Simulation summary

| compound | symmetry | case | method | electronic DOS in a window of about ±0.4 eV centered on the Fermi energy [states/eV per atom] |
|---|---|---|---|---|
| Cu6CaGe2 | P4/mmm | - | HSE | 0.226 |
| WNbO4 | I4_1md | neutral W antisite on the Nb site, 36-site supercell | r²SCAN+SOC | 0.313 |